DFT results

Formula & Symmetry & Case & Method & Remark & Formation enthalpy [eV] \\
\hline
Ca4Al3Si & Pmm2 & neutral H interstitial, 32-atom cell, from the pure elements & SevenNet-0 (machine-learned potential) & - & -0.87 \\
YB & Cmcm & neutral B vacancy, 36-atom cell, B-rich & DFT-LDA & doubtful: it includes the strain energy of another functional's geometry & 2.47 \\
SrPd$_{6}$Si$_{4}$ & P$\bar{6}$m2 & neutral O at an interstitial site, 33-atom cell, from the pure elements & HSE06 hybrid DFT & doubtful: it includes the strain energy of another functional's geometry & -1.88 \\
Au$_{3}$In$_{4}$ & C2/m & neutral native Au interstitial, 28-atom cell, Au-rich & r2SCAN meta-GGA & - & 0.30 \\